Task: estimate the DFT (LDA) result for HfO2:Ce (Pca2₁, Ce on 6.25% of cation sites) ((001)-oriented film, ε = +1% (biaxial), one Hf30Ce2O64 special quasirandom structure, monodomain, x1 along the long cell axis, x3 along P referenced to fluorite) (remark: not checked against measurements).
Answer: elastic stiffness constant C11 374 GPa, elastic stiffness constant C22 400 GPa, elastic stiffness constant C33 375 GPa, elastic stiffness constant C23 133 GPa, elastic stiffness constant C13 120 GPa and elastic stiffness constant C12 145 GPa

Q: What does ωB97X-D3(BJ) give for gaseous BH3(thf)⁺ (doublet, cation of: trihydrido(tetrahydrofuran)boron)?
A: The largest ∠H–B–O is 117 degrees.

Q: What does harmonic transition-state theory on rev-vdW-DF2 give for the splitting of surface-bound BO into adsorbed boron and oxygen atoms on Mo(111) (remark: this method missed its lab check on barriers)?
A: The log10 k_f(200 °C) in s⁻¹ is 3.4, the log10 k_f(300 °C) in s⁻¹ is 5.0, the log10 k_f(400 °C) in s⁻¹ is 6.1 and the log10 of the reverse rate coefficient in s⁻¹ per surface site at 300 °C, for unit coverages of the reacting species is 7.5.

Q: What does rev-vdW-DF2 give for Sb substituting for one Al atom at a depth of 4.3 Å in Al/Rh-terminated RhAl(110)?
A: The h_Sb above the clean-surface top atomic plane is -4.27 Å, the Sb displacement from the ideal lattice site is 0.04 Å, the d_min(Sb–Rh) is 2.58 Å, the d_min(Sb–Al) is 3.05 Å, the net charge on antimony (Bader partitioning) is 0.61 e and the maximum host-atom displacement Δr_max is 0.12 Å.

Q: What does DFT (r2SCAN) give for a Ga atom (bonded to 4 O; 3.91 Å from the defect) at an O vacancy (charge +2; the missing O was bonded to 1 In, 1 Ga and 1 Zn; nearest metals Ga at 1.9 Å, In at 2.1 Å, Zn at 2.3 Å, Zn at 3.2 Å and Zn at 3.3 Å) in amorphous In-Ga-Zn oxide (In:Ga:Zn = 1:1:4) (remark: not checked against measurements; a learned potential made the glass; includes a lasting rearrangement of the glass; without the cell's charged background, about 0.2 eV higher per unit of positive charge; with the core hole its sign may differ)?
A: The Ga 1s binding energy shift without final-state effects, relative to the Ga average in the defect-free film is 0.20 eV and the initial-state Ga 1s core-level binding energy shift relative to the same atom in the defect-free structure is 0.02 eV.

Task: estimate the DFT (r2SCAN) result for interstitial titanium in ZrO2 [P4_2/nmc, #137] (remark: the spin is unsure; a lower state may be missing).
Answer: number of unpaired electrons in the +4 charge state 0.0, number of unpaired electrons in the +2 charge state 2, number of unpaired electrons in the +1 charge state 1 and number of unpaired electrons in the 0 charge state 0.0

Task: estimate the rev-vdW-DF2 result for SiF4 adsorbate on a clean TiN(100) substrate (molecularly adsorbed at 0.86 per nm²) (remark: the same calculation in r2SCAN+rVV10 missed its lab check).
Answer: ΔE_ads (negative means binding) -1.39 eV

Task: estimate the RPBE result for SiH3Cl adsorbate on a clean RuAl(110) substrate (molecularly adsorbed at 1.00 per nm²) (remark: the same calculation in r2SCAN+rVV10 missed its lab check; the program warned about an electronic state; at best metastable, as a reacted form is lower in r2SCAN+rVV10).
Answer: ΔE_ads (negative means binding) -0.02 eV

Q: What does HSE06 + transition-state theory with a kT/h prefactor give for near-interfacial V_O in an amorphous HfO2/SiO2 bilayer, both layers amorphous (2.0 Å into the amorphous HfO2 from interface 1, total charge 0, reaction: among the atoms of the O vacancy + H2, a step that breaks Hf-H, Hf-O, Hf-H, Hf-O, Hf-O and Hf-H and forms Hf-O, Hf-H, Hf-O, Hf-O, Hf-O, Hf-O, Hf-H, Hf-H and O-Si) (remark: one path at one site in one model; a more direct path may be much lower; may include a change elsewhere in the stack; the start differs between HSE06 and r2SCAN; not checked against measurements)?
A: The log10(k_forward [s⁻¹]), ZPE included, at 125 °C is 9.2 and the log10(k_forward [s⁻¹]), ZPE included, at 400 °C is 11.0.

Task: estimate the DFT (r2SCAN) result for an O atom (bonded to 2 In and 1 Ga; 3.17 Å from the defect) at an O vacancy holding one H (charge +1; as H on metal; the missing O was bonded to 2 In and 2 Zn; nearest metals In at 1.9 Å, In at 2.4 Å, Zn at 2.8 Å, Zn at 2.8 Å and Zn at 3.0 Å) in InGaZnO4 quenched into the amorphous state at 270 K ps⁻¹ (remark: not checked against measurements; a learned potential made the glass; without the cell's charged background, about 0.2 eV higher per unit of positive charge; with the core hole its sign may differ).
Answer: O 1s binding energy shift without final-state effects, relative to the O average in the defect-free film 0.30 eV and initial-state O 1s core-level binding energy shift relative to the same atom in the defect-free structure 0.07 eV

Task: estimate the a collision-limit estimate on ωB97M-V//PBE0-D3(BJ) result for the gas-phase reaction [InMe2(SH)]2 → 2 InMe2(SH) (remark: not checked against measurements).
Answer: log10 of the upper limit to the high-pressure-limit rate constant (s⁻¹) at 200 °C 5.0, log10 of the upper limit to the high-pressure-limit rate constant (s⁻¹) at 300 °C 7.7 and log10 of the upper limit to the high-pressure-limit rate constant (s⁻¹) at 400 °C 9.6

Task: estimate the r2SCAN-D4//ωB97X-D3(BJ) result for the reaction AuCl(NH3)(g) → Au(NH3)(g) + Cl(g) (remark: not checked against measurements).
Answer: D_0 4.41 eV

Task: estimate the hybrid DFT (HSE06) result for the complex formed by a silicon-on-aluminum substitution and interstitial hydrogen in theta-Al2O3 [C2/m, #12] (lowest-energy configuration for each charge state) (remark: not checked against measurements).
Answer: defect relaxation volume for q = 0 1.3 Å^3, rate of change of formation energy with (001) in-plane biaxial tensile strain at charge 0 14 meV/% and strain coefficient of the formation energy for uniaxial stress along [100], tension positive, charge state q = 0 -46 meV/%

Q: What does DFT (r2SCAN) give for a Zn atom (neighbours O at 1.87, 1.88 and 1.96 Å; nearest metal Ga at 2.96 Å; 2.08 Å from the defect) at an O vacancy (charge +1; the missing O was bonded to 2 In and 2 Zn; nearest metals In at 1.9 Å, Zn at 2.1 Å, In at 2.4 Å, Zn at 2.5 Å and Zn at 3.5 Å) in a-InGaZnO (In:Ga:Zn = 2:1:3) (remark: a learned potential made the glass; this form is never the stable one in HSE06)?
A: The N_s↑ − N_s↓ in the atom's PAW sphere is 0.006 electrons, the p-orbital spin population in the atom's PAW sphere is 0.017 electrons and the local d spin magnetization in the PAW sphere is 0.019 electrons.

Q: What does transition-state theory on ωB97M-V//r2SCAN+rVV10 with a CCSD(T) cluster correction give for the etch step (*Si)2(*SiH)SiF + H2O(g) → (*Si)2SiF(OH) + *SiH2 (H2O breaking the Si-Si dimer bond) on Si(100)-(2×1), with one H on each dimer atom (1.18 nm² cell) (remark: r2SCAN+rVV10 missed its lab check on barriers)?
A: The log10 of the reaction rate per free site (s⁻¹) from the gas at 1 Torr and 25 °C is -14.5, the log10 of the reaction rate per free site (s⁻¹) from the gas at 1 Torr and 250 °C is -7.3, the log10 of the reaction rate per free site (s⁻¹) from the gas at 1 Torr and 600 °C is -3.3, the log10(k/s⁻¹) from the adsorbed state at 25 °C is -8.8 and the log10(k/s⁻¹) from the adsorbed state at 250 °C is -0.1.

Task: estimate the HSE06 on r2SCAN geometries result for an In atom (bonded to 5 O and 1 H; to 5 O without the defect; 2.22 Å from the defect) at interstitial H (charge -1; as H on metal; nearest metals In at 1.9 Å, In at 2.0 Å, In at 2.2 Å, Zn at 2.9 Å and Ga at 3.2 Å) in amorphous In-Ga-Zn oxide (In:Ga:Zn = 2:2:1) (remark: such values missed their lab check, which had only other elements; a learned potential made the glass; usually not the lowest form at this charge; the sign means little, as η is near 1).
Answer: QCC C_Q for In-115 -167 MHz